First-principles data

SnLa6SiC2 (space group Fm-3m, cubic); PET-MAD-S 1.6 (machine-learned potential); formation energy -0.49 eV/atom
Zr3Pd4Bi2As2 (space group I-42m); PBEsol; formation energy -0.60 eV/atom
CrRbSe2 (space group I-4m2, tetragonal); SevenNet-0 (machine-learned potential) (remark: doubtful: it relaxed to a cell whose proportions differ from the given one's by over 8%); formation energy -0.72 eV/atom
HfCaSb (space group P4/nmm, tetragonal); OFR2; formation energy -0.74 eV/atom
ZnAgCsTe2 (space group I-4m2, tetragonal); BLYP (remark: doubtful: it includes the strain energy of another functional's geometry); formation energy -0.57 eV/atom
Al2Fe5 (space group R-3m, rhombohedral); SevenNet-0 (machine-learned potential); formation energy -0.26 eV/atom
SnSSe (space group Pmn2_1, orthorhombic); rVV10; formation energy -0.39 eV/atom
Sn4STe3 (space group C2/m, monoclinic); LDA (remark: doubtful: it includes the strain energy of another functional's geometry); formation energy -0.27 eV/atom